Within HSE06@PBE, the (010) face of ordered Hf₀.₅Zr₀.₅O₂ [Cmmm] (film thickness 13.8 Å) is found to have a calculated energy band gap of 5.51 eV.